Simulation summary

HF-mediated Si–N bond breaking with H3O⁺ participation in the Si(NH2)2(OH)-NHSiH3 cluster model of SiN_x in aqueous media, 3 additional explicit water molecules, 1 M preassociated etchant, associative pathway by LC-ωPBE-D3(BJ)/SMD//B3LYP-D4 (remark: this method missed its lab check; probably overstates the barrier, as another protonated group would leave first; ωB97M-V's Si-N barriers are far below those from measured etch rates) -> ΔG‡(25 °C, largest rise from reactants or any earlier minimum) 30.8 kJ/mol, log₁₀(k_TST/s⁻¹) per bond (25 °C, [preassociated etchant] = 1 M) 7.4
gas-phase reaction GaMe2(OPh) → GaMe2 + OPh by ωB97M(2)//PBE0-D3(BJ) (remark: not checked against measurements) -> bond dissociation enthalpy (BDE) at 298 K 349.1 kJ/mol
Ru/MgO(100) (single adatom, bare surface) by HSE06+D3(BJ)//r2SCAN+rVV10 (remark: the same calculation in r2SCAN+rVV10 missed its lab check on metal adatoms) -> energy change on adsorbing an isolated atom on the surface (negative if bound) -1.296 eV
amorphous SiO2 with 4.1 OH/nm², MoO2Br2 adsorbed on a full inhibitor layer of (dimethylamino)trimethylsilane (bound by SiMe3(NMe2) + H* → SiC3H9* + C2H7N; 2.8 per nm²), less one molecule per cell,, supercell area 1.45 nm², p_gas = 10 Pa by transition-state theory on optB88-vdW//r2SCAN+rVV10 (remark: not checked against measurements; one patch of a glass that a learned potential made; the slab has a lower form; with estimated vibrations) -> lg θeq for molecular adsorption at 400 °C, with no reactions considered -8.8
reaction Rh(MeCp)(chd)* → Rh(cyclo[CH2CHCHCHCHCH])(MeCp)* + H* on Rh(111), chd: 1,3-cyclohexadiene by harmonic transition-state theory on rev-vdW-DF2 (remark: this method missed its lab check on barriers) -> base-10 logarithm of the forward reaction rate constant in s⁻¹ at 200 °C 6.3, base-10 logarithm of the forward reaction rate constant in s⁻¹ at 300 °C 7.4, base-10 logarithm of the forward reaction rate constant in s⁻¹ at 400 °C 8.2, common logarithm of the rate constant of the back reaction in s⁻¹ per site, at 300 °C and unit coverages -13.0, reactive sticking coefficient at 300 °C (log10) 0.0
β-Si3N4(0001) with 6.0 NH2 and 6.0 NH per nm², Zn atom (bonded to 2 C, and to N of the surface) of intact adsorbed ZnEt2, coverage 0.67 per nm² by r2SCAN ΔSCF on r2SCAN+rVV10 geometries (remark: its lab check passed, but had no case like this; its calibration, in a metal, may not carry over) -> binding energy Eb of the zinc 2p3/2 level with respect to the vacuum level of the surface without adsorbates (calibrated to one measured line) 1025.39 eV
fluorinated rutile SnO2(110) surface with F coverage of 9.3 nm⁻², reaction SnCl2* + F* + SiCl4(g) → SnCl3* + SiFCl3(g) at a top Sn atom (originally bonded to 5 O and 1 F), cell area 1.29 nm² by r2SCAN+rVV10 (remark: not checked against measurements; a state may be metastable; sensitive to the slab's thickness) -> reaction energy of the ligand uptake step -0.59 eV
α-Al2O3 (space group R-3c), Ir substituting for Al, ground-state structure at each charge state q by HSE (remark: the supercell may bias an open shell's anisotropy; not checked against measurements) -> dE_f/dε_∥ ((001) biaxial strain, tension positive, charge state +1, EF = E_VBM) -86 meV/%, first derivative of the defect formation energy with respect to tensile strain, [100] uniaxial stress, q = +1, Fermi level pinned at the top of the valence band -30 meV/%
wurtzite GaN (space group P63mc), interstitial Rh atom, spin magnetic moments of 0 and 1 μB in charge states +3 and +2, respectively by DD-r2SCAN (remark: such barriers missed their lab check, and real ones can be far lower) -> Eb (Marcus), electron capture, q = +3 0.93 eV, classical hole capture barrier at charge +2 from the configuration coordinate diagram 0.03 eV, nonradiative hole capture barrier in the Marcus approximation, charge state +2 before capture 0.02 eV
isolated neutral As–Y diatomic system, classical trajectories on the repulsive branch of the lowest potential curve found, at the stated c.m. energy by scalar-relativistic LDA (remark: not checked against measurements) -> momentum-transport cross section for collisions at 100 eV 4.50 Å², momentum-transport cross section for collisions at 300 eV 2.75 Å², momentum-transport cross section for collisions at 1000 eV 1.46 Å², momentum-transport cross section for collisions at 3000 eV 0.778 Å²
hole-induced peroxide defect (self-trapped holes, net charge +2) in amorphous In-Ga-Zn oxide of atomic ratio In:Ga:Zn = 3:1:1, mean value for sites at the upper edge of the valence band by HISS (remark: a learned potential made the glass; not checked against measurements, and a related check on crystals missed) -> (0/2+) CTL below the CBM 1.83 eV, (0/2+) CTL above the VBM 1.29 eV
the gas-phase dissociation BI2⁺ → BI + I⁺ by ωB97M-V//ωB97X-D3(BJ) (remark: not checked against measurements) -> dissociation energy D_0 5.57 eV
reaction Ru(acac)2(CO)* → Ru(acac)(CO)* + acac* on Ru(10-11), acac: acetylacetonate by rev-vdW-DF2 (remark: this method missed its lab check; the barrier may be too low, as DFT didn't follow the whole path) -> activation barrier relative to the adsorbed reactant 0.54 eV
bare W(110) slab, methoxo(methyl)bis(methylcyclopentadienyl)hafnium adsorbed on a full inhibitor layer of (dimethylamino)trimethylsilane (bound by SiMe3(NMe2) → SiC5H14N* + ½ H2; 2.0 per nm²), less one molecule per cell,, supercell area of 1.48 nm² by optB88-vdW//r2SCAN+rVV10 (remark: not checked against measurements) -> non-dissociative adsorption energy (negative if bound) -1.62 eV
one Ru atom on free-standing monolayer 1T-PtS2 with two S vacancies, one in each face and as close as they can be, at the transition state for passing through by r2SCAN+rVV10 -> perpendicular distance from the mid-plane of the sheet 1.86 Å, Ru Bader charge 0.68 e, local magnetic moment on the Ru atom from Hirshfeld partitioning 2.67 μ_B, net spin moment 4 μ_B, nearest-neighbor Ru–S distance 2.35 Å, nearest-neighbor Ru–Pt distance 2.46 Å
amorphous InGaZnO4 with 6.9 OH per nm², surface O atom (bonded to Ga, and to Si of the adsorbate; 0.5 Å above the adsorbate-free surface's top heavy atom) beside the adsorbed product of the step O-Si(SiCl3)Cl2* + H2O → O-Si(SiCl3)Cl(OH)* + HCl (earlier: Si2Cl6 binds at O-H and loses Cl as HCl; SiCl3 = trichlorosilyl), coverage 0.86 per nm² by r2SCAN on r2SCAN+rVV10 geometries (remark: one small patch, and a learned potential made the glass; the surface is metastable, as it has a lower form; the product may have lower forms) -> ground-state q_Bader(O) -1.47 e, QTAIM charge of O in the presence of the core hole, including the hole's charge -0.84 e
freestanding (110)-oriented Hf0.5Zr0.5O2 thin film 10 cation layers thick, cut from the ferroelectric orthorhombic Pca2_1 phase, bare faces, alternately stacked Hf and Zr planes, polar direction parallel to c by r2SCAN+rVV10 (remark: not checked against measurements; the k-mesh can miss a band edge) -> ionisation energy I (mean of top and bottom faces) 5.83 eV, EA (average of both surfaces) 1.82 eV, calculated band gap (counting any surface states) 4.01 eV
SiH3Cl(a) → SiH2Cl(a) + H(a) on NiSi(111)-Ni/Si by rev-vdW-DF2 (remark: not checked against measurements) -> reaction energy with each species adsorbed separately -1.26 eV
Y5S7 (space group C2/m), r²SCAN geometry, b < c < a setting by LAK + Boltzmann transport with a constant mean free path (remark: the same calculation in r2SCAN missed its lab check; so anisotropic that a polycrystal's value can lie far from the mean) -> apparent charge-carrier density from the modulus of the mean Hall constant at 295 K 2.18 ×10²² cm⁻³, μH(295 K) per nm of mean free path 0.446 cm²/(V s)
c-Si, Te on a lattice site, ground-state structure at each charge state q by r²SCAN -> relaxation volume (charge state +1, electron reservoir at the VBM) 12.8 Å^3, relaxation volume at charge +1, Fermi level at the bottom of the conduction band 10.0 Å^3, dE_f/dε_∥ ((001) biaxial strain, tension positive, charge state +1, EF = E_VBM) -98 meV/%, first derivative of the defect formation energy with respect to tensile strain, [110] uniaxial stress, q = +1, Fermi level pinned at the top of the valence band -46 meV/%
rock-salt TiN, vacancy-mediated Pt diffusion on the Ti sublattice, path: the lowest for long-range travel by RPBE (remark: not checked against measurements) -> activation barrier for hopping 3.38 eV, activation volume for migration (positive when the barrier increases with pressure) 6.8 Å^3, strain derivative of the migration barrier for biaxial strain in the (001) plane (tensile positive), minimum over orientations -274 meV/%, dE_m/dε for in-plane biaxial strain, (001) plane (ε > 0 in tension, max. over orientations) -120 meV/%, lowest (signed) strain coefficient of the migration energy among orientations, under uniaxial tension along [100] -112 meV/%, largest (most positive) strain coefficient of the migration energy among orientations, under uniaxial tension along [100] 14 meV/%
gaseous CrI⁻, septet, anion of: chromium monoiodide by r2SCAN-D4//ωB97X-D3(BJ) (remark: the quintet is spin-contaminated, so the true gap may differ much; a ground state's spin is unsure) -> spin-state electronic energy gap (quintet minus septet) 0.54 eV
InGaZnO4 (R3m) with [Ti_Ga] = 4.9×10²⁰ cm⁻³ (4% of all Ga sites), Ga and Zn ordered into distinct layers, neutral dopants in a periodic supercell, r2SCAN lattice constants of the pristine crystal by r²SCAN (remark: not checked against measurements) -> average relative change in lattice parameter for an unconstrained cell 0.112 %, c-axis strain εc for an unconstrained cell 0.092 %, lattice strain perpendicular to the c axis upon cell relaxation 0.121 %, relative change in lattice parameter per unit dopant concentration 2.27 Å^3, calculated shift in band-gap energy when only the dopants' lattice strain is included -0.012 eV
amorphous InGaZnO_x (In/Ga/Zn molar ratio 1/1/2), Zn atom (neighbours O at 1.90, 1.98, 1.98 and 2.05 Å; nearest metal Zn at 2.93 Å; 2.38 Å from the defect) at interstitial H (charge 0; as H on metal; nearest metals Zn at 1.8 Å, Zn at 2.4 Å, Zn at 2.4 Å, Zn at 2.7 Å and Zn at 3.1 Å) by HSE06 on r2SCAN geometries (remark: a learned potential made the glass; this form is never the stable one in HSE06) -> l = 0 component of the spin population in the atom's PAW augmentation sphere -0.003 electrons, atomic p spin population (PAW sphere) -0.003 electrons, d contribution to the atomic spin moment inside the PAW sphere 0.010 electrons
Y3NiAl3Ge2 (space group P-62m), r2SCAN-relaxed structure by r2SCAN+SOC + Boltzmann transport with a constant mean free path (remark: not checked against measurements) -> orbital MR (B ⊥ I, Bλ = 100 T nm, three-axis average) 2.0 %, orbital MR (B ⊥ I, Bλ = 1000 T nm, three-axis average) 50 %, longitudinal orbital MR (three-axis average, field × mean free path = 100 T nm) 0.85 %, longitudinal orbital MR (three-axis average, field × mean free path = 1000 T nm) 14 %
YPd2In (space group Fm-3m) by r2SCAN + Boltzmann transport with electron-phonon scattering (remark: this method missed its lab check on Hall coefficients for a constant mean free path; the lattice has imaginary phonons at 295 K in one or more functionals; may not be converged; the functionals disagree on the Hall coefficient's sign; the phonons aren't converged) -> ordinary RH at 295 K (low-field limit, negative if electron-like) 0.173 ×10⁻¹⁰ m³/C, Hall mobility limited by electron-phonon scattering at T = 295 K 0.77 cm²/(V s)
the gas-phase dissociative ionization e⁻ + SnCl(OH)3 → SnCl(OH)2 + OH⁺ + 2 e⁻ by r2SCAN-D4//ωB97X-D3(BJ) (remark: not checked against measurements) -> thermochemical reaction threshold ΔE(0 K) 16.49 eV
gaseous ZnEtPh, name: ethyl(phenyl)zinc by ωB97M-V without VV10//ωB97X-D3(BJ) -> total dipole moment 0.29 D
RuSi deposition on (110)-oriented, Ru/Si-terminated CsCl-type RuSi by thermal ALD with RuCl4 dosed before SiH3Cl, doses: 10 Pa for 2 s then 100 Pa for 10 s, with 5 s purges by a mean-field microkinetic model on r2SCAN+rVV10//rev-vdW-DF2 (worse than guessing on published processes) (remark: this model missed its lab check; growth from the precursor alone may be false; some by-products' volatility is assumed; the precursor may be bound too weakly, as this method favours another spin; self-limited growth, off the film's composition; the amount may depend on the film's assumed reach; the outcome rests on a by-product's vapour pressure, which is very unsure) -> net growth per cycle of ruthenium at a deposition temperature of 400 °C 25 atoms/nm², net growth per cycle of silicon at a deposition temperature of 400 °C 38 atoms/nm²
amorphous InGaZnO_x (In/Ga/Zn molar ratio 3/1/2), In atom (bonded to 4 O; to 5 O without the defect; 3.52 Å from the defect) at an O vacancy (charge +2; the missing O was bonded to 2 In and 1 Ga; nearest metals Ga at 2.4 Å, In at 2.6 Å, Ga at 3.2 Å, In at 3.3 Å and Zn at 3.4 Å) by HSE06 on r2SCAN geometries (remark: such values missed their lab check, which had only other elements; a learned potential made the glass) -> ¹¹⁵In nuclear quadrupole coupling constant (C_Q) -312 MHz
one antimony atom incorporated on the tungsten sublattice of tetragonal WSi2 at 5.1 Å below the silicon-terminated (112) face by RPBE on rescaled rev-vdW-DF2 geometries (remark: the same calculation in rev-vdW-DF2 missed its lab check on pure metals) -> Sb-on-W defect formation energy E_f (chemical potentials: gas-phase SbH3 − 3/2 H2 for Sb, elemental solid for W) 4.11 eV
Rh(CH2CCH2) adsorbed on Si-terminated MnP-type RhSi(011) (axes b < a < c) by rev-vdW-DF2 -> shortest interfacial Rh–Si bond, adsorbate Rh to surface Si 2.24 Å, shortest Rh(adsorbate)–Rh(surface) bond length 2.71 Å, shortest interfacial C–Si bond, adsorbate C to surface Si 1.92 Å, shortest interfacial C–Rh bond, adsorbate C to surface Rh 2.26 Å, longest C–H bond in the adsorbed species 1.11 Å, maximum C-C bond length within the adsorbate 1.53 Å